Relaxed structures from a DFT study of an ordered monolayer of the silanetriol C12H28O3Si (O-H* + R-Si(OH)3 → O-Si(OH)2R* + H2O, R = dodecyl) on Si(111), with one OH on each top Si atom

They can include metastable forms, forms that only their symmetry keeps from distorting, and reference structures, such as a clean host or a free molecule. Many lattices were held, and may come from another functional. Learned potentials proposed many of the starting structures, and made any amorphous part.

A slab (24 C, 60 H, 8 O and 26 Si atoms), relaxed in rev-vdW-DF2 with the first 12 atoms held:
118
Lattice="-3.8437 6.6574 0 -5.7655 -3.3287 0 0 0 48" pbc="T T F"
H -3.844 -2.219 1
H -5.766 1.11 1
H -1.922 1.11 1
H -3.844 4.439 1
Si -3.844 -2.219 2.495
Si -5.766 1.11 2.495
Si -1.922 1.11 2.495
Si -3.844 4.438 2.495
Si -3.844 0 3.28
Si 0 0 3.28
Si -5.766 3.329 3.28
Si -1.922 3.329 3.28
Si -7.686 0.01 5.645
Si -3.837 0.001 5.623
Si -0.012 -0.007 5.635
Si -5.762 3.324 5.646
Si -5.75 -1.111 6.4
Si -1.937 -1.114 6.443
Si -7.696 2.238 6.448
Si -3.829 2.21 6.438
Si -5.746 -1.1 8.748
Si -1.949 -1.117 8.812
Si -7.726 2.249 8.819
Si -3.812 2.186 8.801
Si -5.788 1.123 9.508
Si -3.875 4.408 9.543
Si -1.843 1.109 9.583
Si -3.873 -2.195 9.67
O -5.892 1.161 11.181
O -1.548 1.16 11.219
O -3.97 4.344 11.216
O -3.936 -2.08 11.371
H -5.048 0.951 11.717
H -3.281 4.879 11.746
H -3.878 -0.536 11.958
H -7.049 1.645 12.002
H -5.139 3.882 12.233
O -3.812 0.386 12.341
O -7.816 2.145 12.461
Si -2.264 0.915 12.691
Si -7.41 3.71 12.782
H -2.704 3.255 12.948
O -5.782 3.854 13.008
H -5.463 5.457 13.411
O -1.477 -0.224 13.551
C -2.347 2.484 13.645
H -7.085 -0.539 13.922
H -5.425 -2.932 14.283
H -4.904 -0.4 14.344
C -4.407 -2.52 14.379
H -4.262 2.091 14.587
H -3.733 4.559 14.684
C -3.264 2.466 14.877
C -4.479 -1.138 15.044
H -7.73 3.432 15.065
H -3.467 -0.769 15.291
C -3.43 3.86 15.483
H -2.877 1.763 15.639
H -2.452 4.227 15.85
H -6.333 -1.606 16.055
H -5.929 0.905 16.137
H -5.418 3.492 16.235
C -5.349 -1.167 16.308
H -1.207 -0.693 16.319
C -4.46 3.907 16.607
C -5.56 0.217 16.924
H -4.903 -1.85 17.057
C -4.701 5.316 17.146
H -4.588 0.634 17.25
H -4.144 3.241 17.435
H -3.742 5.751 17.487
H -7.501 -0.221 17.776
H -7.168 2.284 17.815
H -2.471 0.753 18.01
H -6.669 4.916 17.95
C -6.543 0.233 18.096
C -5.71 5.354 18.291
C -6.806 1.637 18.64
C -2.115 0.101 18.833
H -6.164 -0.415 18.911
H -5.852 2.088 18.973
H -5.359 4.7 19.114
H -1.156 0.542 19.167
H -8.451 3.723 19.504
H -3.002 4.551 19.456
H -4.078 -0.301 19.65
H -3.72 2.194 19.681
C -7.813 1.673 19.788
C -3.12 0.141 19.983
C -8.076 3.08 20.325
C -3.364 1.552 20.511
H -7.451 1.03 20.614
H -7.12 3.536 20.646
H -2.762 -0.506 20.808
H -2.401 1.993 20.832
H -4.265 6.004 21.16
H -5.828 -1.482 21.252
H -4.974 3.66 21.31
H -5.323 1.172 21.354
C -9.067 3.11 21.488
C -4.361 1.623 21.667
C -5.469 -2.153 22.059
C -4.599 3.051 22.154
H -8.702 2.448 22.297
H -4.51 -1.72 22.405
H -3.63 3.5 22.437
H -3.998 1.001 22.508
H -1.657 0.728 22.861
H -7.117 -0.075 22.963
H -6.55 2.721 23.079
C -0.711 1.183 23.209
C -5.566 3.149 23.331
H -5.724 4.197 23.637
C -6.75 -0.746 23.758
H -0.339 0.529 24.019
H -5.833 -0.293 24.169
H -5.181 2.599 24.206
H -1.741 2.568 24.559

A slab (8 H, 4 O and 24 Si atoms), relaxed in rev-vdW-DF2 with the first 12 atoms held:
36
Lattice="-3.8437 6.6574 0 -5.7655 -3.3287 0 0 0 48" pbc="T T F"
H -3.844 -2.219 1
H -5.766 1.11 1
H -1.922 1.11 1
H -3.844 4.439 1
Si -3.844 -2.219 2.495
Si -5.766 1.11 2.495
Si -1.922 1.11 2.495
Si -3.844 4.438 2.495
Si -3.844 0 3.28
Si 0 0 3.28
Si -5.766 3.329 3.28
Si -1.922 3.329 3.28
Si -5.765 -3.327 5.637
Si -3.844 0.001 5.637
Si -5.766 3.331 5.636
Si -1.923 3.33 5.636
Si -5.765 -1.107 6.433
Si -1.92 -1.107 6.431
Si -7.686 2.221 6.432
Si -3.843 2.221 6.43
Si -5.767 -1.141 8.796
Si -7.688 2.187 8.793
Si -3.844 2.186 8.791
Si -5.765 5.515 8.793
Si -5.765 1.074 9.575
Si -1.922 1.071 9.575
Si -7.686 4.401 9.575
Si -3.842 4.399 9.574
O -1.925 0.944 11.258
O -5.762 0.954 11.259
O -7.682 4.276 11.259
O -3.839 4.272 11.258
H -3.829 -1.535 11.746
H -5.762 1.802 11.744
H -1.93 1.791 11.746
H -3.828 5.118 11.746

A slab (24 C, 60 H, 8 O and 26 Si atoms), relaxed in rev-vdW-DF2 with the first 12 atoms held:
118
Lattice="-3.8437 6.6574 0 -5.7655 -3.3287 0 0 0 48" pbc="T T F"
H -3.844 -2.219 1
H -5.766 1.11 1
H -1.922 1.11 1
H -3.844 4.439 1
Si -3.844 -2.219 2.495
Si -5.766 1.11 2.495
Si -1.922 1.11 2.495
Si -3.844 4.438 2.495
Si -3.844 0 3.28
Si 0 0 3.28
Si -5.766 3.329 3.28
Si -1.922 3.329 3.28
Si -7.675 0.009 5.641
Si -3.85 -0.011 5.639
Si -0.009 -0.004 5.645
Si -5.768 3.334 5.621
Si -7.679 2.239 6.437
Si -3.84 2.225 6.38
Si -5.776 5.537 6.444
Si -5.767 -1.122 6.463
Si -3.828 2.243 8.716
Si -5.785 -1.13 8.842
Si -7.645 2.259 8.803
Si -5.769 5.529 8.812
Si -5.708 1.119 9.528
Si -3.791 4.456 9.514
Si -1.983 1.084 9.572
Si -3.854 -2.195 9.683
O -2.241 0.961 11.202
O -5.568 1.167 11.204
O -3.729 4.437 11.189
O -3.969 -2.127 11.382
H -5.757 0.295 11.7
H -2.993 4.917 11.699
H -6.719 1.764 12.029
H -5.319 -1.477 12.06
H -4.939 4.13 12.124
O -6.103 -0.992 12.445
O -7.502 2.177 12.528
Si -1.674 1.362 12.7
Si -7.204 3.788 12.782
O -5.616 4.154 12.872
H -3.271 3.115 12.96
H -5.283 5.761 13.261
O -1.109 0.025 13.445
C -2.918 2.336 13.649
H -3.8 1.697 13.834
H -4.61 -0.334 14.274
C -7.903 4.234 14.44
H -5.076 -2.84 14.511
H -3.757 4.696 14.72
H -7.301 0.257 14.78
C -4.034 -0.981 14.958
H -3.002 -0.589 14.977
C -2.459 3.001 14.958
H -7.271 3.599 15.099
C -3.55 3.933 15.491
H -4.49 3.358 15.603
H -2.204 2.233 15.713
H -5.387 1.14 16.074
H -5.635 -1.352 16.365
C -4.641 -0.864 16.359
H -0.734 -0.364 16.433
H -8.076 1.909 16.698
C -4.789 0.583 16.824
H -3.795 1.069 16.844
C -3.237 4.641 16.805
H -4.017 -1.429 17.081
C -4.386 5.555 17.237
H -5.313 4.953 17.321
H -3.034 3.896 17.601
H -6.241 2.708 17.833
H -6.432 0.211 18.178
C -5.452 0.727 18.192
H -1.633 1.288 18.166
H -8.985 3.563 18.475
C -5.655 2.182 18.613
C -4.144 6.287 18.554
H -4.675 2.693 18.653
H -2.392 -0.067 19.014
H -4.841 0.206 18.956
C -1.463 0.534 18.961
H -3.957 5.547 19.357
H -7.145 4.32 19.605
H -7.344 1.823 19.914
H -2.551 2.924 19.898
C -6.362 2.333 19.958
H -6.08 -1.488 20.249
C -1.247 1.247 20.295
C -6.566 3.786 20.384
H -5.584 4.294 20.435
H -3.345 1.568 20.709
H -5.778 1.804 20.738
C -2.409 2.159 20.686
H -1.09 0.492 21.091
H -4.118 -0.705 21.395
H -3.48 4.558 21.637
H -8.277 3.444 21.658
C -7.282 3.924 21.727
H -7.044 0.108 22.018
C -2.218 2.852 22.034
C -3.61 -1.287 22.19
H -2.613 -0.821 22.317
H -4.321 3.195 22.383
C -3.379 3.773 22.411
H -6.724 3.359 22.499
H -2.088 2.086 22.824
H -5.063 0.897 23.163
H -5.397 -1.622 23.351
C -4.404 -1.157 23.49
H -8.054 1.684 23.838
C -3.217 4.421 23.784
C -4.573 0.292 23.946
H -4.057 5.097 24.016
H -3.597 0.757 24.159
H -3.902 -1.741 24.283
H -3.172 3.657 24.578
H -5.188 0.366 24.856

A slab (24 C, 60 H, 8 O and 26 Si atoms), relaxed in rev-vdW-DF2 with the first 12 atoms held:
118
Lattice="-3.8437 6.6574 0 -5.7655 -3.3287 0 0 0 48" pbc="T T F"
H -3.844 -2.219 1
H -5.766 1.11 1
H -1.922 1.11 1
H -3.844 4.439 1
Si -3.844 -2.219 2.495
Si -5.766 1.11 2.495
Si -1.922 1.11 2.495
Si -3.844 4.438 2.495
Si -3.844 0 3.28
Si 0 0 3.28
Si -5.766 3.329 3.28
Si -1.922 3.329 3.28
Si -7.676 0 5.627
Si -3.851 -0.004 5.636
Si -5.768 3.345 5.64
Si -3.852 6.642 5.644
Si -5.768 -1.128 6.43
Si -7.677 2.217 6.428
Si -3.834 2.227 6.393
Si -1.94 -1.099 6.475
Si -3.819 2.244 8.735
Si -5.773 -1.16 8.791
Si -7.64 2.198 8.789
Si -1.957 -1.082 8.859
Si -5.683 1.065 9.5
Si -3.835 4.466 9.512
Si -7.714 4.397 9.623
Si -1.953 1.147 9.662
O -5.471 0.96 11.161
O -3.87 4.449 11.199
O -4.06 -2.326 11.289
O -2.032 1.21 11.314
H -5.488 1.838 11.667
H -3.185 4.922 11.767
H -5.014 3.834 11.984
H -6.151 -0.009 12.23
O -5.721 3.226 12.396
Si -7.272 3.685 12.674
Si -1.786 1.58 12.909
O -8.059 2.219 12.922
O -6.72 -0.316 12.998
H -7.55 1.395 13.165
H -4.144 6.439 13.228
H -3.858 2.69 13.372
H -4.407 -1.029 13.611
O -1.03 0.297 13.617
C -3.287 1.935 13.929
C -3.696 -1.759 14.039
H -3.957 1.066 14.023
H -2.744 -1.206 14.153
H -4.412 4.106 15.162
H -5.129 -2.795 15.329
C -2.957 2.524 15.319
H -2.08 3.195 15.255
C -4.225 -2.171 15.427
H -5.2 -0.268 15.532
C -4.131 3.32 15.892
H -2.667 1.715 16.016
H -5.016 2.66 15.986
H -7.316 3.889 15.973
C -4.566 -0.891 16.194
H -3.635 -0.312 16.351
H -5.181 5.649 16.948
H -2.916 4.594 17.149
C -3.838 3.984 17.237
H -6.183 0.926 17.313
H -6.237 -1.589 17.391
C -5.294 -1.023 17.53
C -4.985 4.874 17.717
H -5.91 4.271 17.788
H -3.623 3.208 17.999
C -5.596 0.375 18.076
H -4.641 0.929 18.175
H -4.685 -1.597 18.255
H -2.199 0.581 18.723
H -7.16 2.413 19.041
H -3.796 6.144 19.008
C -4.731 5.553 19.062
H -7.311 -0.081 19.32
C -6.342 0.447 19.405
H -2.974 -0.788 19.533
C -2.038 -0.197 19.496
C -6.579 1.896 19.832
H -4.562 4.779 19.837
H -5.604 2.42 19.881
H -5.766 -0.083 20.188
H -3.144 2.154 20.497
C -1.82 0.478 20.849
H -0.888 1.075 20.818
H -8.115 4.022 20.775
H -8.28 1.551 21.129
C -7.299 2.06 21.169
H -3.915 0.774 21.288
C -2.986 1.374 21.269
H -6.519 4.042 21.535
H -1.659 -0.298 21.623
C -7.499 3.526 21.552
H -6.72 1.548 21.962
H -4.181 3.66 22.283
H -5.157 -0.989 22.483
C -2.788 2.044 22.627
H -1.878 2.673 22.599
C -8.15 3.733 22.919
H -9.123 3.205 22.951
H -4.884 2.261 23.101
C -3.98 2.898 23.06
H -3.547 -0.923 23.207
C -4.518 -1.449 23.261
H -2.599 1.268 23.395
H -7.519 3.263 23.7
C -3.772 3.582 24.41
H -2.885 4.236 24.389
C -5.146 -1.226 24.636
H -6.124 -1.73 24.711
H -4.639 4.203 24.69
H -5.307 -0.154 24.839
H -3.619 2.839 25.21
H -4.501 -1.626 25.435

A slab (8 H, 4 O and 24 Si atoms), relaxed in rev-vdW-DF2 with the first 12 atoms held:
36
Lattice="-3.8437 6.6574 0 -5.7655 -3.3287 0 0 0 48" pbc="T T F"
H -3.844 -2.219 1
H -5.766 1.11 1
H -1.922 1.11 1
H -3.844 4.439 1
Si -3.844 -2.219 2.495
Si -5.766 1.11 2.495
Si -1.922 1.11 2.495
Si -3.844 4.438 2.495
Si -3.844 0 3.28
Si 0 0 3.28
Si -5.766 3.329 3.28
Si -1.922 3.329 3.28
Si -3.843 0.001 5.637
Si -0.003 0.001 5.636
Si -5.764 3.331 5.637
Si -1.923 3.327 5.636
Si -5.763 -1.108 6.431
Si -1.922 -1.108 6.437
Si -7.686 2.221 6.422
Si -3.843 2.22 6.436
Si -5.767 -1.144 8.793
Si -7.689 2.184 8.779
Si -3.848 2.185 8.801
Si -5.768 5.515 8.803
Si -5.772 1.069 9.574
Si -1.922 1.073 9.58
Si -7.69 4.392 9.573
Si -3.84 4.402 9.575
O -5.796 0.945 11.258
O -1.914 0.964 11.264
O -7.697 4.238 11.256
O -3.82 4.298 11.26
H -5.857 1.79 11.743
H -1.918 1.816 11.741
H -3.772 5.151 11.734
H -3.851 -1.584 11.761

A slab (24 C, 62 H, 9 O and 32 Si atoms), relaxed in rev-vdW-DF2 with the first 15 atoms held:
127
Lattice="-7.6874 6.6574 0 -5.7655 -3.3287 0 0 0 48" pbc="T T F"
H -3.844 -2.219 1
H -9.609 1.11 1
H -5.766 1.11 1
H -1.922 1.11 1
H -7.688 4.439 1
Si -3.844 -2.219 2.495
Si -9.609 1.11 2.495
Si -5.766 1.11 2.495
Si -1.922 1.11 2.495
Si -7.687 4.438 2.495
Si -7.687 0 3.28
Si -3.844 0 3.28
Si 0 0 3.28
Si -9.609 3.329 3.28
Si -5.766 3.329 3.28
Si -7.699 0.012 5.63
Si -3.829 0.003 5.625
Si -5.776 3.332 5.634
Si -7.687 6.632 5.629
Si -9.612 3.328 5.662
Si -5.762 -1.119 6.332
Si -3.855 2.223 6.409
Si -1.921 -1.104 6.47
Si -11.534 2.209 6.464
Si -7.68 2.222 6.467
Si -5.727 -1.121 8.649
Si -11.534 2.209 8.84
Si -7.645 2.217 8.849
Si -3.854 2.252 8.761
Si -1.931 -1.069 8.854
Si -5.701 1.028 9.546
Si -1.894 1.216 9.496
Si -3.863 -2.218 9.565
Si -9.578 1.124 9.598
Si -7.717 4.443 9.64
O -3.978 -2.24 11.231
O -5.584 0.65 11.174
O -1.865 1.433 11.188
O -9.468 1.117 11.273
O -7.786 4.355 11.327
H -7.068 -1.17 11.534
H -3.297 -1.681 11.739
H -10.182 0.578 11.744
H -6.473 3.538 11.942
H -2.095 0.09 12.047
O -5.671 3.057 12.293
H -12.513 3.502 12.325
O -2.129 -0.854 12.39
H -8.156 1.141 12.367
Si -5.879 1.432 12.62
Si -8.313 5.167 12.719
O -7.418 1.066 13.033
O -13.008 3.016 13.042
H -9.946 2.622 13.336
H -3.672 1.113 13.559
H -4.934 -1.187 13.767
C -4.691 0.976 13.967
C -8.469 4.014 14.15
H -7.603 3.333 14.162
C -9.767 3.2 14.262
H -10.633 3.878 14.366
C -4.85 -0.434 14.57
H -4.796 1.743 14.76
H -5.48 4.21 14.778
H -6.971 -0.256 14.997
H -8.349 4.649 15.048
H -6.311 -2.68 15.141
H -3.927 -0.693 15.122
H -8.878 1.541 15.318
C -6.049 -0.577 15.514
C -9.718 2.248 15.459
C -11.01 1.468 15.686
H -11.851 2.178 15.812
C -6.226 -2.01 16.016
H -6.747 2.509 16.311
H -1.988 -0.961 16.435
H -5.922 0.112 16.373
H -2.586 1.474 16.399
H -9.478 2.83 16.37
H -5.312 -2.334 16.553
H -4.344 3.144 16.76
C -1.676 1.121 16.923
C -5.168 3.873 16.902
C -6.466 3.121 17.189
C -1.867 -0.337 17.342
H -7.291 3.851 17.319
H -11.041 4.003 17.741
H -7.344 -1.573 17.826
H -3.985 -0.219 17.77
H -7.951 0.85 17.848
H -10.652 1.138 17.793
H -8.631 5.958 17.836
C -3.06 -0.575 18.266
H -5.561 1.498 18.299
C -6.385 2.228 18.426
C -7.682 1.476 18.72
C -10.916 4.614 18.658
H -8.512 2.203 18.832
H -5.34 -1.933 19.114
H -9.985 4.254 19.137
H -6.62 5.611 19.071
H -2.949 0.039 19.181
H -6.105 2.841 19.303
H -3.409 2.559 19.403
C -4.41 -2.294 19.595
H -6.769 -0.122 19.854
C -7.6 0.603 19.971
C -12.27 2.896 19.986
C -8.888 -0.157 20.279
H -0.932 -0.325 20.406
H -9.716 0.565 20.425
H -8 3.876 20.43
H -4.285 -1.684 20.512
H -11.344 2.535 20.478
H -7.328 1.231 20.841
C -7.699 5.983 20.91
H -4.599 0.88 20.968
C -7.862 4.518 21.315
H -2.182 1.554 21.355
C -3.009 2.272 21.511
C -4.299 1.513 21.819
H -13.356 3.282 21.814
H -6.97 4.153 21.851
H -5.131 2.208 22.018
H -8.734 4.372 21.973
H -8.482 -0.443 22.383
H -4.188 0.861 22.7

A slab (24 C, 62 H, 9 O and 32 Si atoms), relaxed in rev-vdW-DF2 with the first 15 atoms held:
127
Lattice="-7.6874 6.6574 0 -5.7655 -3.3287 0 0 0 48" pbc="T T F"
H -3.844 -2.219 1
H -9.609 1.11 1
H -5.766 1.11 1
H -1.922 1.11 1
H -7.688 4.439 1
Si -3.844 -2.219 2.495
Si -9.609 1.11 2.495
Si -5.766 1.11 2.495
Si -1.922 1.11 2.495
Si -7.687 4.438 2.495
Si -7.687 0 3.28
Si -3.844 0 3.28
Si 0 0 3.28
Si -9.609 3.329 3.28
Si -5.766 3.329 3.28
Si -7.691 0.014 5.646
Si -3.841 -0.001 5.632
Si -5.78 3.32 5.625
Si -7.685 6.647 5.627
Si -9.604 3.32 5.653
Si -5.765 -1.119 6.397
Si -11.534 2.199 6.419
Si -3.857 2.225 6.402
Si -9.604 5.548 6.43
Si -7.679 2.228 6.496
Si -5.753 -1.128 8.742
Si -3.883 2.262 8.748
Si -1.922 -1.059 8.794
Si -11.523 2.196 8.776
Si -7.651 2.249 8.897
Si -1.966 1.196 9.513
Si -11.503 4.409 9.498
Si -5.716 1.048 9.591
Si -9.584 1.131 9.601
Si -7.705 4.507 9.645
O -5.567 0.75 11.226
O -2.127 1.38 11.181
O -11.449 4.213 11.168
O -9.504 1.151 11.273
O -7.726 4.608 11.351
H -7.028 -2.035 11.691
H -10.809 4.765 11.732
H -10.205 0.6 11.752
H -4.963 -2.703 11.999
H -6.469 3.631 12.05
H -2.508 -0.085 12.147
H -8.2 1.206 12.377
O -5.674 3.131 12.371
O -5.851 -2.887 12.475
O -2.25 -0.961 12.553
Si -8.276 5.54 12.634
Si -5.928 1.5 12.663
O -7.489 1.258 13.074
H -2.912 1.751 13.375
H -11.392 1.967 13.694
H -4.602 -0.135 13.882
C -4.828 0.936 14.047
H -7.663 3.699 14.171
C -7.69 4.801 14.228
C -3.523 1.715 14.292
H -3.751 2.771 14.522
C -6.301 5.383 14.567
H -6.509 -1.669 14.709
H -12.167 3.138 14.759
H -5.451 0.962 14.961
H -8.418 5.055 15.021
H -9.374 1.803 15.06
H -2.568 0.027 15.245
C -2.704 1.109 15.436
C -7.103 -1.565 15.637
H -5.554 3.63 15.594
H -7.235 -0.477 15.792
C -5.614 4.723 15.759
C -9.978 1.965 15.975
H -4.344 -1.666 16.086
H -10.052 3.064 16.1
H -3.289 1.175 16.375
H -7.255 1.808 16.433
H -0.454 0.076 16.672
H -6.228 4.86 16.67
C -6.324 -2.159 16.814
C -4.938 -1.545 17.013
H -9.157 0.275 17.051
H -5.039 -0.452 17.161
C -9.239 1.373 17.172
C -7.846 1.971 17.357
H -7.932 3.07 17.466
H -9.865 4.963 17.47
H -6.914 -2.038 17.744
H -5.099 1.841 17.837
H -9.834 1.531 18.093
H -11.768 3.417 18.053
C -4.17 -2.145 18.191
C -2.778 -1.545 18.39
H -7 0.302 18.442
H -2.866 -0.448 18.514
C -7.092 1.399 18.555
C -5.705 2.008 18.75
H -5.797 3.107 18.851
H -7.711 4.945 18.892
H -4.76 -2.009 19.119
H -2.968 1.872 19.248
H -7.694 1.556 19.473
H -9.634 3.426 19.463
C -9.718 4.523 19.586
C -8.326 5.115 19.798
H -4.888 0.343 19.862
H -8.405 6.214 19.903
C -4.966 1.443 19.962
C -3.57 2.03 20.165
H -11.338 1.651 20.341
H -3.644 3.127 20.29
H -10.322 4.677 20.502
H -6.579 -1.454 20.667
H -5.57 1.621 20.874
H -7.522 3.443 20.906
C -7.602 4.541 21.016
H -2.76 0.334 21.23
C -6.212 5.141 21.226
C -2.833 1.429 21.363
H -12.038 2.901 21.39
C -7.204 -1.308 21.564
H -7.257 -0.222 21.749
H -8.22 4.713 21.917
H -5.7 4.696 22.094
H -3.439 1.585 22.275
H -6.682 -1.771 22.416

A slab (24 C, 62 H, 9 O and 32 Si atoms), relaxed in rev-vdW-DF2 with the first 15 atoms held:
127
Lattice="-7.6874 6.6574 0 -5.7655 -3.3287 0 0 0 48" pbc="T T F"
H -3.844 -2.219 1
H -9.609 1.11 1
H -5.766 1.11 1
H -1.922 1.11 1
H -7.688 4.439 1
Si -3.844 -2.219 2.495
Si -9.609 1.11 2.495
Si -5.766 1.11 2.495
Si -1.922 1.11 2.495
Si -7.687 4.438 2.495
Si -7.687 0 3.28
Si -3.844 0 3.28
Si 0 0 3.28
Si -9.609 3.329 3.28
Si -5.766 3.329 3.28
Si -7.682 0.007 5.626
Si -3.828 -0.012 5.642
Si -5.77 3.334 5.626
Si -7.705 6.644 5.63
Si -9.616 3.338 5.657
Si -5.762 -1.122 6.39
Si -11.55 2.22 6.425
Si -7.681 2.224 6.431
Si -3.841 2.224 6.386
Si -9.601 5.547 6.513
Si -5.751 -1.142 8.731
Si -3.833 2.245 8.726
Si -11.558 2.22 8.785
Si -7.641 2.198 8.795
Si -1.909 -1.1 8.921
Si -9.612 1.146 9.498
Si -5.686 1.058 9.503
Si -1.932 1.189 9.587
Si -11.551 4.422 9.605
Si -7.659 4.387 9.658
O -5.473 0.977 11.173
O -9.606 1.33 11.168
O -2.02 1.493 11.223
O -3.969 -2.287 11.28
O -7.635 4.303 11.364
H -10.306 0.871 11.744
H -6.331 0.974 11.699
H -3.29 -1.711 11.76
H -8.416 1.594 12.011
H -8.936 5.247 12.052
H -5.147 2.416 12.151
H -5.24 -2.371 12.419
O -2.04 -0.899 12.366
O -7.54 1.806 12.496
O -5.417 3.276 12.588
Si -1.741 0.723 12.667
Si -7.082 3.38 12.656
O -5.947 -2.415 13.119
H -4.765 0.469 13.361
H -9.758 3.595 13.693
H -3.097 2.371 13.848
C -2.859 1.305 14.028
C -7.701 4.099 14.245
H -7.738 5.201 14.196
C -4.154 0.512 14.278
H -3.914 -0.541 14.51
C -9.088 3.503 14.569
H -6.932 0.547 14.685
H -8.982 2.418 14.752
H -2.241 1.299 14.947
H -6.98 3.847 15.045
H -11.786 3.737 15.056
H -5.123 2.192 15.23
C -4.98 1.11 15.42
C -6.342 0.446 15.616
H -9.848 5.243 15.609
H -6.202 -0.641 15.771
C -9.785 4.148 15.764
H -9.103 0.533 16.048
C -11.184 3.572 15.972
H -11.108 2.473 16.093
H -6.225 -2.924 16.431
H -4.397 1.048 16.361
H -7.239 2.128 16.647
H -9.172 4.005 16.676
C -7.13 1.034 16.788
C -8.513 0.413 16.978
H -4.319 -1.4 17.052
H -8.408 -0.68 17.125
C -11.927 4.159 17.169
C -5.634 -3.095 17.352
H -5.51 3.877 17.421
H -7.471 5.792 17.455
H -6.545 0.915 17.721
H -2.613 0.366 17.839
H -9.383 2.103 18.015
H -11.333 3.998 18.091
C -9.29 1.008 18.153
C -4.914 3.73 18.343
H -6.473 -1.429 18.448
H -4.822 2.634 18.469
C -6.383 -2.528 18.555
H -1.918 -0.904 18.849
C -2.006 0.195 18.751
H -7.674 3.893 18.836
H -8.704 0.874 19.083
H -4.74 0.331 19.246
H -11.522 2.083 19.416
H -5.78 -2.69 19.47
C -5.669 4.315 19.537
C -7.059 3.715 19.74
H -6.975 2.616 19.834
H -2.819 1.861 19.865
C -2.744 0.76 19.964
C -4.141 0.176 20.166
H -4.068 -0.921 20.297
H -9.812 3.837 20.278
H -5.068 4.162 20.456
H -6.898 0.343 20.653
H -2.139 0.581 20.875
H -7.869 5.372 20.868
C -7.786 4.273 20.964
H -4.949 1.88 21.219
C -9.175 3.666 21.163
H -9.112 2.575 21.314
C -4.88 0.784 21.358
C -6.278 0.2 21.555
H -6.231 -0.884 21.75
H -7.169 4.092 21.864
H -9.691 4.098 22.035
H -4.28 0.631 22.274
H -6.804 0.673 22.4

A slab (10 H, 5 O and 30 Si atoms), relaxed in rev-vdW-DF2 with the first 15 atoms held:
45
Lattice="-7.6874 6.6574 0 -5.7655 -3.3287 0 0 0 48" pbc="T T F"
H -3.844 -2.219 1
H -9.609 1.11 1
H -5.766 1.11 1
H -1.922 1.11 1
H -7.688 4.439 1
Si -3.844 -2.219 2.495
Si -9.609 1.11 2.495
Si -5.766 1.11 2.495
Si -1.922 1.11 2.495
Si -7.687 4.438 2.495
Si -7.687 0 3.28
Si -3.844 0 3.28
Si 0 0 3.28
Si -9.609 3.329 3.28
Si -5.766 3.329 3.28
Si -7.689 0.002 5.634
Si -3.844 -0.002 5.633
Si -0.001 -0.001 5.637
Si -9.612 3.329 5.638
Si -5.769 3.331 5.636
Si -5.767 -1.109 6.423
Si -1.923 -1.109 6.433
Si -11.532 2.22 6.436
Si -7.689 2.22 6.43
Si -3.845 2.218 6.418
Si -5.769 -1.14 8.782
Si -11.533 2.188 8.801
Si -7.688 2.189 8.792
Si -3.845 2.186 8.775
Si -9.614 5.518 8.796
Si -9.607 1.065 9.566
Si -5.762 1.072 9.564
Si -1.924 1.078 9.566
Si -11.538 4.405 9.573
Si -7.693 4.402 9.574
O -9.595 0.909 11.249
O -5.746 0.95 11.248
O -1.933 0.977 11.251
O -11.559 4.292 11.257
O -7.701 4.27 11.257
H -7.744 -1.497 11.722
H -3.926 -1.517 11.737
H -5.68 1.797 11.729
H -7.706 5.115 11.748
H -9.558 1.744 11.753
